Computed values

[r2SCAN meta-GGA] Gd0.5Bi0.5VO4 (I41/amd), randomly mixed alloy: energy of formation = -2.7 eV per atom
[r2SCAN+U] Ca(V0.125Al0.875)2O4 (Pnma), randomly mixed alloy: energy of formation = -3.3 eV per atom
[r2SCAN meta-GGA] rhombohedral CaFe2Ti2(PO4)6 (R3): energy of formation = -2.5 eV per atom
[r2SCAN+rVV10] RuBrCl5 (C2/c): energy of formation = -0.6 eV per atom
[r2SCAN meta-GGA] BaZr0.25Bi0.75O3 (Pm-3m), random alloy: energy of formation = -2.4 eV per atom
[r2SCAN+U] Sr3Fe3Nb0.8Sb0.2Si2O14 (P321), randomly mixed alloy: energy of formation = -2.8 eV per atom
[r2SCAN meta-GGA] Sr8Cu3In4N5 (Immm): energy of formation = -0.6 eV per atom
[r2SCAN meta-GGA] Ti3Al0.25In0.75C (Pm-3m), random alloy: energy of formation = -0.7 eV per atom
[r2SCAN meta-GGA] Cu2Cd0.75Mn0.25SiSe4 (Pmn21), randomly mixed alloy: energy of formation = -0.5 eV per atom
[r2SCAN+rVV10] (Sb0.75Rh0.25)2Se3 (Pnma), randomly mixed alloy (remark: The cell didn't keep the structure that is given, since its atoms moved up to 1.2 Å from their sites, so its values are those of a distorted form): energy of formation = -0.3 eV per atom
[r2SCAN meta-GGA] Fe0.5Rh0.5Ga3 (P42/mnm), random alloy: energy of formation = -0.3 eV per atom
[r2SCAN meta-GGA] Zr0.75Mn0.25O2 (P21/c), randomly mixed alloy: energy of formation = -3.2 eV per atom
[r2SCAN+rVV10] CdSSe (36.4% Se) (P63mc), randomly mixed alloy: energy of formation = -0.8 eV per atom
[r2SCAN+U] monoclinic HfV2O6 (C2/m): energy of formation = -2.9 eV per atom
[r2SCAN meta-GGA] ZrMoP (P-62m): energy of formation = -1.1 eV per atom
[r2SCAN meta-GGA] FeAl0.733Si0.267 (P4/mmm), randomly mixed alloy: energy of formation = -0.2 eV per atom